Calculated properties

Crystal; Space group; System; Functional; Atomic volume [Å3/atom]
Fe3Ni3C2; #5; uniaxial [001] strain of -4.5%; PET-OMat-S (machine-learned potential); 10